Simulation summary

* RbCdSbCl6 (P312): r2SCAN+SOC mean electron mass 1.59 m_e
* CsMgRhCl6 (P312): GGA-PBEsol (remark: doubtful) mean electron mass 4.06 m_e